Boltzmann equation in PET-MAD, on a structure that the potential relaxed and DFT didn't gives orthorhombic Cu₂Pa₄O₁₁ [C222₁, orthorhombic] (temperature: 300) an orientationally averaged κph at T = 300 K from the BTE with MLIP force constants of 1.20 W/m-K, a κph at 300 K along the most thermally conductive direction, from the BTE using a machine learning potential (MLP) of 1.31 W/m-K, a lowest directional lattice thermal conductivity at 300 K from the Boltzmann transport equation with a machine-learning interatomic potential of 1.04 W/m-K, a ratio of maximum to minimum directional lattice thermal conductivity at 300 K from the Boltzmann transport equation with a machine learning interatomic potential of 1.26, an average lattice thermal conductivity without isotope scattering at 300 K from the Boltzmann transport equation with a machine-learned interatomic potential of 1.20 W/m-K and an average phonon linewidth-to-frequency ratio at 300 K from the Boltzmann transport equation with a machine-learned interatomic potential of 4.49 %.
HSE06 with spin-orbit coupling where it matters, averaged at 300 K, over all directions predicts that tetragonal Ba₃Mg₂Cd₄As₆ [I4/mmm, tetragonal] (carriers: both) has a HSE06 mean hole effective mass mh* of 0.52 m_0.
r2SCAN+rVV10 gives Ge3Te2Se [Cm] a magnetic moment of 0.00 μ_B/atom.
r²SCAN gives Sc4MgB4ON2 [P-3m1] (spin-orbit: if heavy) a 300 K resistivity of 8-nm-wide square nanowires from r2SCAN, corrected for spin-orbit interaction where applicable of 28.2 micro-ohm cm.
r²SCAN predicts that the (101̄0) surface plane of hexagonal HfTa₃N₄ [P6̄m2, hexagonal] has a specific surface energy of 2.59 J/m^2.
r2SCAN+rVV10 gives tetragonal Ti₂Nb₂Te [P4/nmm, tetragonal] a density ρ of 6.87 g cm⁻³, an energy relative to competing phases of 80 meV atom⁻¹, a cohesive energy of 5.46 eV atom⁻¹ and a density of states at the Fermi energy of 0.94 per eV per atom.
r²SCAN gives PbPt2GaAl3O11 [P63mc] a bulk elastic modulus of 175 GPa.
r²SCAN predicts that orthorhombic MgZnNBr [Pna2₁, orthorhombic] has a high-frequency relative permittivity of 4.07, a lowest zone-centre optical mode frequency of 53 cm⁻¹, a highest Γ-point phonon frequency including LO–TO splitting of 775 cm⁻¹ and an average frequency ω_avg of the polar lattice vibrations of 95 cm⁻¹.
r2SCAN+rVV10 gives cubic LiZnSn [F4̄3m, cubic] a magnetic moment of 0.00 μ_B/atom.
r2SCAN+rVV10 predicts that the (0001) surface plane of rhombohedral Sn₂Te₃ [R3̄m, rhombohedral] has a workfunction of 4.94 eV.
r²SCAN gives orthorhombic Na₂W₂O₇ [Ima2, orthorhombic] a maximum thickness-mode coupling k_t² for longitudinal bulk acoustic waves of 19.9 %, a piezoelectric charge coefficient d33 along the direction of its maximum of 41.1 pC/N, a largest e33 over all crystal orientations of 3.53 C m⁻², a largest transverse piezoelectric stress coefficient e31,f of a film clamped in plane of 5.18 C m⁻², a highest longitudinal piezoelectric g constant of 75.7 mV m/N and a maximum energy harvesting figure of merit e31,f²/ε of 67.6 GPa.
r2SCANh gives trigonal Ba₃Ti₃O₆(BO₃)₂ [P31m, trigonal] a static εr of 26.5.
r2SCAN+rVV10 gives Na2HgCl4 [Cmmm] a V/N of 24.4 Å³/atom.
r2SCAN with the gap of G₀W₀@r2SCAN, with independent particles predicts that ZnAl2SiN4 [Pmn21] (gap: G0W0) has a largest principal refractive index in the long-wavelength limit of 2.03 and an oscillator energy in the single-oscillator model of refractive index dispersion of 10.6 eV.
r2SCAN+rVV10 predicts that hexagonal OsV₂S₆ [P6₃/mcm, hexagonal] has a V/N of 17.4 Å³/atom.
r²SCAN predicts that SrErNiH5 [P21/m] has an E_form of -0.59 eV atom⁻¹.